RuZn3 in P63/mmc by r²SCAN → magnetization M 0.00 μB/atom
Ag8C31N24S in P1, (-111) slab by r²SCAN+D4 → γ_surf 0.25 J/m2
Mn11Na4O24 in P1 by r²SCAN+U → magnetization M 0.23 μB/atom
CdTl2GeTe4 in I-42m by HSE → calculated smallest direct band-gap energy E_g,dir 0.77 eV, bandgap calculated with spin–orbit coupling (SOC) 0.60 eV
chromium disilicide in Cccm, no spin by r²SCAN → calculated smallest direct band-gap energy E_g,dir 0.44 eV [observed: CrSi2 (P6222): smallest direct gap 0.67 eV (optical absorption)]
Tl2Ti2O5 in C2/m by HSE → calculated electronic band gap 3.32 eV
Nb3GaSi5 in Cmcm, (133) surface by r²SCAN → γ_surf 1.24 J/m2
Zr3BiN2 in P6_3/mmc by r²SCAN → atomic volume 16.0 Å3/atom
Zn7AlOF15 in Pmm2 by r²SCAN+rVV10 → enthalpy of formation -2.72 eV per atom
niobium hemicarbide in Fd-3m by r²SCAN → atomic volume 14.2 Å3/atom
B3AsO6 in P212121 by HSE → calculated electronic band gap 6.68 eV
Ru4TiSi5 in P4/mmm by r²SCAN → ρ_calc 7.08 g cm⁻³, energy above the convex hull of competing phases 56 meV/atom, crystal binding energy relative to isolated atoms 5.99 eV per atom, density of states at the Fermi level 0.17 per eV per atom